DFT results

Within GGA-PBE, Co3 In1 N1 in Pm-3m is found to have a formation energy of -0.1 eV/atom.

Within rigid-ion Morse (force field), MgZnGe2O6 in R3 is found to have a bulk modulus of 189 GPa.

Fe1 Ni1 Pt1 in P3m1 (+0.8% biaxial strain in the (11-20) plane) was studied in GGA-PBEsol, where its volume equals 13 Å³/atom.

HfSi2CGe2 in Cm was studied in PET-OMAD-S (machine-learned potential), where its formation energy equals 0.1 eV/atom.

ordered Sn₀.₅Ge₀.₅S₀.₂₅Se₁.₇₅ in Cm was studied in PBE+D3(BJ), where its formation energy equals -0.3 eV/atom.

ordered Ge₀.₅Si₂.₅N₄ in Pm (-1.2% biaxial strain in the (010) plane) was studied in HSE06@PBE, where its theoretical band gap equals 5.4 eV.

Within GGA-PBE, Cd2 Mg1 Mn1 S4 in Pm (+5.4% shear strain between [100] and [001]) is found to have a net magnetic moment of 0.6 μB/atom.

Within PET-OMat-S (machine-learned potential), Co1 Ir1 Pt2 Si4 in Pm is found to have a volume of 14 Å³/atom.

ordered Sr₀.₅Ca₀.₅CuSe₂ in P4/mmm (-2.25% biaxial strain in the (100) plane, other dimensions held) was studied in GGA-PBE, where its mean distance to the nearest neighbour equals 2.611 Å, its shortest distance from Ca to its first shell of neighbours equals 3.053 Å and its longest distance from Ca to its first shell of neighbours equals 3.110 Å.

Within r²SCAN, WC-type MoN (+2.4% biaxial strain in the (0001) plane, other dimensions held) (remark: without LO-TO splitting) is found to have a highest zone-center phonon frequency of 464 cm-1.

Within HSE06, a two-dimensional crystal of O2 Sn1 is found to have an electron affinity of 5.2 eV.

ordered Mg₀.₂₅Hg₀.₂₅Zn₀.₅O in P3m1 (+4.5% shear strain between [0001] and [1-100]) was studied in r²SCAN0, where its theoretical smallest direct gap equals 1.911 eV.

Within SCAN, C1 N1 Zr2 in P4/mmm (remark: doubtful: it includes the strain energy of another functional's geometry) is found to have an energy relative to the Pmmn order of 2.709 meV/atom.

Ga3 In2 N6 Sc1 in P31m was studied in HSE06, where its theoretical smallest direct gap equals 2.608 eV.

Mo1 Re1 S2 Se2 in P-6m2 (+1% biaxial strain in the (0001) plane) was studied in r²SCAN+rVV10, where its density of states within about 0.2 eV of the Fermi level equals 0.547 states/eV per atom.

SnSi3C2Ge2 in P3m1 was studied in GGA-PBE (remark: doubtful: it includes the strain energy of another functional's geometry), where its formation energy equals 0.2 eV/atom.

elpasolite Cs2NaLaCl6 in Fm-3m was studied in GGA-PBEsol, where its longitudinal speed of sound in a polycrystal equals 3.148 km/s, its transverse speed of sound in a polycrystal equals 1.715 km/s and its elastic Debye temperature equals 178.6 K.

Within rigid-ion Morse (force field), ordered Ba₀.₅Ca₀.₅TiO₃ in Fm-3m (-1.2% biaxial strain in the (001) plane) is found to have an energy relative to the unstrained cell of 2.843 meV/atom and a mean in-plane stress, positive in tension of -3.183 GPa.

Within GGA-PBE, Fe2Co2PtNi in P4mm is found to have a theoretical band gap of 0.0 eV.

O6 Ru1 Sr2 Zr1 in I4/m (at 4.5 GPa) was studied in LDA, where its theoretical band gap equals 0.0 eV.

Within rigid-ion Morse (force field), Mn1 O3 Si1 in R-3 (remark: without LO-TO splitting) is found to have a highest zone-center phonon frequency of 903 cm-1.

Within GGA-PBEsol, ordered Mg₀.₇₅Zn₀.₂₅O in C2/c is found to have a volume of 9 Å³/atom.

Within r²SCAN, Nb1 O6 Sr1 Tl1 W1 in F-43m (on the lattice of KSrWNbO6) is found to have a density of states within about 0.2 eV of the Fermi level of 0.240 states/eV per atom.

Within PET-OMAD-S (machine-learned potential), C5 Mo1 Ta3 V1 in R3m is found to have a volume of 10 Å³/atom.